Simulation summary

Q: What does r²SCAN+D3(BJ) give for the (10-11) surface of Cu2Al3 (R-3m) (7.3 Å film) (remark: doubtful)?
A: The density of electronic states g(E) within roughly 0.2 eV on either side of the Fermi level is 0.233 states/eV per atom.

Q: What does PBEsol give for the (11-20) surface of CoCu (P-6m2) (9.9 Å film)?
A: The density of electronic states g(E) within roughly 0.2 eV on either side of the Fermi level is 1.104 states/eV per atom, the spin polarization near the Fermi level is -70.74 % and the maximum atom-resolved spin moment is 1.807 μB.

Q: What does PBEsol give for the (010) surface of MoPt2-type VPt2 (Immm) (9.4 Å film)?
A: The density of electronic states g(E) within roughly 0.2 eV on either side of the Fermi level is 1.172 states/eV per atom.

Task: estimate the r²SCAN result for tetragonal WGeSi (I4mm).
Answer: density of electronic states g(E) within roughly 0.2 eV on either side of the Fermi level 0.109 states/eV per atom